{"formula": "MgO", "sg": "Fm-3m", "case": "Ga on Mg's site next to a vacancy of O, charge +1, atom: Mg with 5 O at 2.02 to 2.08 Å, 2.2 Å from the defect", "xc": "DFT (r2SCAN)", "ground-state Bader charge of Mg [e]": 1.66, "Δq_Bader(Mg) relative to the pristine bulk [e]": -0.01}
{"formula": "non-crystalline LaAlO3", "case": "one H2O molecule, at one cell's lowest site, centred 2.26 Å from the nearest atom of the undisturbed glass, closest contact H to O 1.44 Å, at rest", "xc": "r2SCAN+rVV10", "remark": "a learned potential made the glass; for the intact gas, which may also react with the glass; a lower site may be missing", "7th highest harmonic frequency of the guest (host atoms fixed) [cm^-1]": 440, "8th highest harmonic frequency of the guest (host atoms fixed) [cm^-1]": 380, "9th highest harmonic frequency of the guest (host atoms fixed) [cm^-1]": 260}